Simulation summary

half-Heusler CoNbSb by r2SCAN -> site magnetic moment (max.) 0.62 μ_B, Js 0.22 T, abs((N_↑ − N_↓)/(N_↑ + N_↓)) at EF 92 %, energy gain of the FM state over the most stable alternative spin configuration 21 meV per magnetic atom
rhombohedral Ir3RuSr2 in R-3m by r2SCAN -> site magnetic moment (max.) 1.29 μ_B, Js 0.21 T, abs((N_↑ − N_↓)/(N_↑ + N_↓)) at EF 31 %, energy gain of the FM state over the most stable alternative spin configuration 33 meV per magnetic atom